Zr2PtGe2 (space group P4/mbm), (100) surface, 9.8 Å film; DFT-r2SCAN; nearest-neighbor distance averaged over all atoms 2.643 Å; height difference between the highest and lowest nuclei in the film 8.790 Å; minimum nearest-neighbour distance 2.496 Å
LaVO4 (space group P21/c), Ce substituting for La, 1 in 4; DFT-PBEsol; total magnetic moment per cell 1 Bohr magnetons; highest spin magnetic moment among all atomic sites 0.850 Bohr magnetons
Ag2Au2Sn (space group Cm, no. 8); SOGGA; density of states within about 0.4 eV of the Fermi energy 0.279 states/eV per atom; mixing enthalpy with respect to I4/m Ag4Sn and I4/m Au4Sn -36.06 meV/atom
CGe3 (space group Imm2, no. 44); AM05; density of states within about 0.4 eV of the Fermi energy 0.094 states/eV per atom
AlNbC2 (space group R-3m), (11-20) surface, 6.2 Å film; DFT-PBEsol (remark: doubtful); density of states within about 0.2 eV of the Fermi energy 0.211 states/eV per atom
S5Se3TaW3 (space group Cm, no. 8), neutral vacant S site (site 5 of 5), 24-atom cell, from the pure elements; MS-PBEl (remark: doubtful: it includes the strain energy of another functional's geometry); defect formation enthalpy ΔHf 3.10 eV
IrTi3Zr2 (space group R-3m, no. 166), Hf substituting for Zr, 1 in 8; DFT-r2SCAN; length of lattice vector a 5.583 Å; c-axis length 12.19 Å; average nearest-neighbor distance at the 16-coordinate dopant site 3.184 Å; relative change in mean atomic volume -0.238 %
In5AlP5As (space group Cm), C substituting for P (site 1 of 5), 1 in 15; DFT-PBEsol; theoretical width of the largest electronic gap close to EF 0.630 eV; theoretical energy gap between occupied and unoccupied states 0.000 eV
PbClBr (space group Pnma), In substituting for Pb, 1 in 8; PET-OMat-S (machine-learned potential); energy of substitution 1.20 eV
Cl4CuLi3 (space group R3m, no. 160); DFT-HSE06; theoretical width of the largest electronic gap close to EF 3.681 eV; theoretical energy gap between occupied and unoccupied states 3.681 eV
MAX-phase niobium gallium carbide, Se substituting for C, 1 in 8; DFT-HSE06; density of states within about 0.4 eV of the Fermi energy 0.383 states/eV per atom
CaMgIn (space group P4/nmm), (100) surface, 17.8 Å film; BEEF-vdW (remark: doubtful); density of states within about 0.2 eV of the Fermi energy 0.589 states/eV per atom
Ti5W (space group Cmmm); r2SCAN-L; density of states within about 0.4 eV of the Fermi energy 1.473 states/eV per atom
CdP2Pb (space group I-42d, no. 122); DFT-r2SCAN; formation enthalpy 0.02 eV atom⁻¹
La2P2RhRu3Si2 (space group C2, no. 5); DFT-PBEsol; cell volume per atom 16.9 A^3/atom
AlAs2In2Sb (space group Cm, no. 8); DFT-r2SCAN (remark: doubtful); directionally averaged hole effective mass (harmonic mean) 0.105 m_0
Co4PtAl5 (space group P4/mmm); DFT-PBEsol; density of states within about 0.2 eV of the Fermi energy 0.350 states/eV per atom; Hill shear modulus 110.4 GPa; Young's modulus (Voigt–Reuss–Hill average) 279.0 GPa; elastic stiffness coefficient c11 350.0 GPa; elastic stiffness coefficient c12 94.80 GPa; elastic stiffness coefficient c13 150.9 GPa
HgISbTe(010) surface (space group Cm, no. 8), 8.5 Å film; DFT (LDA); conduction band minimum below the vacuum level 4.35 eV
Ni4Cu3 (space group I4/mmm); DFT-PBEsol; transverse sound velocity vt of the polycrystalline aggregate 2.950 km/s; Debye temperature (elastic) 445.8 K
Ti3Pd2 (space group P4/mmm), (110) surface, 6.0 Å film; DFT-HSE06; net magnetic moment μ 0.64 μB per atom
Al3Pt2Rh, film, in (110) orientation,, about 8 Å thick, with Cu for the outermost Al; vdW-DF3-opt2; theoretical energy gap 0.00 eV
Ir2SbSnSr (space group P4/nmm, no. 129); HSE12s; density of states within about 0.2 eV of the Fermi energy 0.452 states/eV per atom
Br5Li2Mn (space group Cm, no. 8), Co substituting for Mn, 1 in 4; DFT-PBEsol; energy of substitution 1.73 eV
manganese monoselenide (space group Pmm2, no. 25), Ag substituting for Mn (7-fold site), 1 in 12; PBEsol+DMFT; long-time d-shell moment in the paramagnet (maximum over sites) 4.754 Bohr magnetons; instantaneous d-shell moment (maximum over sites) 4.781 Bohr magnetons
MoTa6 (space group R-3m, no. 166), Nb substituting for Ta (next to 3 Mo and 11 Ta), 1 in 24; HISS; density of states within about 0.4 eV of the Fermi energy 0.865 states/eV per atom
In2Al4N3P3 (space group P1); DFT-PBEsol; density of states within about 0.4 eV of the Fermi energy 0.129 states/eV per atom
B2C8HgN8 (space group P-3m1, no. 164), 2D form, 1 layer; MACE-MPA-0+D3(BJ) (machine-learned potential); formation enthalpy 0.41 eV atom⁻¹
BiO6ScZn2 (space group R3, no. 146), neutral vacant Sc site, 40-atom cell; vdW-DF-C09; total magnetic moment per cell 3 Bohr magnetons; highest spin magnetic moment among all atomic sites 0.256 Bohr magnetons
BBi2Sc4 (space group I4/mmm, no. 139); DFT-PBEsol; elastic stiffness coefficient c33 167.6 GPa; elastic stiffness coefficient c44 17.75 GPa; Hill-averaged Poisson ratio 0.277; vL (polycrystal) 4.297 km/s; transverse sound velocity vt of the polycrystalline aggregate 2.385 km/s; Debye temperature (elastic) 281.5 K
PtSe8SnTa2 (space group P3m1, no. 156), neutral vacant Ta site (site 2 of 2), 36-atom cell, from the pure elements; OFR2 (remark: doubtful: it includes the strain energy of another functional's geometry); defect formation enthalpy ΔHf 2.94 eV
Fe8Ga (space group I4/mmm), neutral Fe vacancy (8-fold site), 27-atom cell; DFT-r2SCAN; density of states within about 0.4 eV of the Fermi energy 0.658 states/eV per atom; spin polarisation near the Fermi level -47.80 %; total magnetic moment per cell 61.14 Bohr magnetons; highest spin magnetic moment among all atomic sites 2.951 Bohr magnetons
Ga5NP4 (space group Imm2), (100) surface, 7.4 Å film; DFT-PBEsol; ionization energy 5.51 eV